DFT results

Within MACE-MPA-0 (machine-learned potential), AlB$_{3}$N$_{4}$ (Pmm2) (remark: doubtful: it includes the strain energy of another functional's geometry) is found to have a heat of formation of -0.9 eV per atom.